compound, symmetry, case, method, remark, result
α-quartz silicon(IV) oxide, P3221, "carbon-on-silicon substitution (C_Si), charge +1, spin 1/2, about C1 symmetry, nucleus: O with 2 Si at 1.60 to 1.62 Å, 2.58 Å from the atom with the most spin", HSE06, -, ¹⁷O hyperfine coupling (Axx + Ayy + Azz)/3 -2.36 MHz; ¹⁷O dipolar hyperfine coupling T (A∥ = a_iso + 2T) -9.31 MHz; quadrupolar coupling constant χ of oxygen-17 -5.31 MHz; asymmetry of the EFG tensor 0.44; site spin magnetisation (Voronoi-cell integration) 0.048 electrons; site-projected net spin of s character (PAW sphere) 0.001 electrons
monoclinic hafnium(IV) oxide, -, "carbon–nitrogen complex (C_O–N_O), charge +2, spin 1/2, on the O site with 3 Hf at a mean 2.08 Å and the O site with 3 Hf at a mean 2.08 Å, about C1 symmetry, nucleus: O with 4 Hf at 2.11 to 2.32 Å, 3.52 Å from the atom with the most spin", r2SCAN on HSE06 geometries, in a test radical the isotropic part was over 25% off the all-electron value, ¹⁷O hyperfine coupling (Axx + Ayy + Azz)/3 -6.87 MHz; ¹⁷O dipolar hyperfine coupling T (A∥ = a_iso + 2T) -1.81 MHz